DFT results

Calculations on an O atom (bonded to 1 In and 2 Zn; 3.43 Å from the defect) at interstitial H (charge +1; as a hydroxyl; nearest metals In at 2.5 Å, Ga at 2.5 Å, Zn at 2.5 Å, In at 2.5 Å and In at 3.0 Å) in a-InGaZnO₄ with LAK on r2SCAN geometries (remark: such values missed their lab check; a learned potential made the glass) yield a quadrupole coupling C_Q of ¹⁷O of 4.39 MHz.